Cs4CaCr3Br12 [Im-3]; r2SCAN meta-GGA; splitting of the conduction edge between the spins: 2.12 eV